At the DD-RSH-CAM level, an arsenic-for-aluminum substitution in wurtzite AlN (P6₃mc) shows a shortest As–N bond length, q = +2 of 1.80 Å, a magnitude of the As displacement from its lattice site for defect charge +2 of 0.00 Å, a shortest As–N bond length, q = 0 of 1.90 Å, a magnitude of the As displacement from its lattice site for defect charge 0 of 0.01 Å, a shortest As–N bond length, q = -2 of 1.98 Å and a magnitude of the As displacement from its lattice site for defect charge -2 of 0.51 Å.

At the HSE06 level, As on N's site in InAl7N8 (Cm) (an ordered alloy, on the 2a site with 4 Al neighbours at a mean 1.94 Å) shows a shortest As–N bond length, q = +6 of 1.84 Å, a magnitude of the As displacement from its lattice site for defect charge +6 of 1.44 Å, a shortest As–N bond length, q = +2 of 2.00 Å, a magnitude of the As displacement from its lattice site for defect charge +2 of 0.32 Å, a shortest As–Al bond length, q = +1 of 2.32 Å and a magnitude of the As displacement from its lattice site for defect charge +1 of 0.08 Å.